Computed values

Q: What does r2SCAN+rVV10 give for Ca₂Sn₃O₈ (space group C2/m, #12)?
A: The density is 5.25 g/cm³, the energy above competing phases is 32 meV/atom and the cohesive energy is 5.30 eV/atom.

Q: What does r2SCAN give for Li2Pd5Si (space group Pbam)?
A: The density is 8.83 g/cm³, the energy above competing phases is -52 meV/atom, the cohesive energy is 4.12 eV/atom and the states at Fermi level is 0.30 per eV per atom.

Task: estimate the r2SCAN+rVV10 result for stannite Cu2CdSiTe4 (space group I-42m).
Answer: density 5.85 g/cm³, energy above competing phases 8 meV/atom and cohesive energy 3.24 eV/atom
In experiments on it, the density is 5.8811 g/cm³ (tetragonal, calculated from X-ray cell).

Q: What does r2SCAN+rVV10 give for MnCr₂O₈ (space group P3̄, #147)?
A: The density is 3.37 g/cm³, the energy above competing phases is 46 meV/atom and the cohesive energy is 4.83 eV/atom.

Q: What does r2SCAN give for Na2Pb(BO3)2 (space group R-3)?
A: The density is 4.94 g/cm³, the energy above competing phases is -9 meV/atom and the cohesive energy is 5.17 eV/atom.

Task: estimate the r2SCAN result for cubic Laves phase YCo₂ (space group Fd3̄m, #227).
Answer: density 7.44 g/cm³, energy above competing phases 51 meV/atom, cohesive energy 4.61 eV/atom and states at Fermi level 1.05 per eV per atom

Q: What does PBEsol give for RbPt₅Ge₂ (space group P4/mmm, #123)?
A: The density is 12.02 g/cm³, the energy above competing phases is 163 meV/atom and the states at Fermi level is 0.77 per eV per atom.

Q: What does r2SCAN give for CdZn3Se4 (space group P-43m)?
A: The density is 5.37 g/cm³, the energy above competing phases is 14 meV/atom and the cohesive energy is 2.76 eV/atom.